Calculated properties

Q: What does LAK + Boltzmann transport with a constant mean free path give for Al3Y5C4 (P4/mbm, tetragonal) (r2SCAN structure) (remark: the same calculation in r2SCAN missed its lab check)?
A: The apparent carrier density from the size of the mean Hall coefficient at 295 K is 0.805 ×10²² cm⁻³ and the Hall mobility at 295 K per nm of mean free path is 2.35 cm²/(V s).

Task: estimate the rev-vdW-DF2 result for Br substitutional at the Te site of freestanding single-layer 2H-MoTe2 (remark: a carrier spreads over the cell; such values missed their lab check).
Answer: transition level above valence band (+1/0) 0.79 eV, transition level below conduction band (+1/0) 0.32 eV and transition level relative to the vacuum level (+1/0) -4.29 eV